formula	system	theory	bond order (Wiberg) of the Al–N linkage to the departing fragment	intrinsic atomic orbital partial charge on the central aluminum atom [e]	IAO partial charge of the leaving nitrogen atom [e]	WBI of the newly formed Al–Cl bond
the intermediate in the aqueous cleavage of the Al-N bond of AlF2(H2O)-NHAl(OH)2(H2O) (a cluster model of AlN) by HCl	3 further explicit waters, etchant at 1 mol/L, its parts already together, a path on which the metal first binds the new group; at this point: with the bond whole and a new group other than water on the metal	ωB97M-V/SMD//B3LYP-D4	0.41	1.36	-1.03	0.60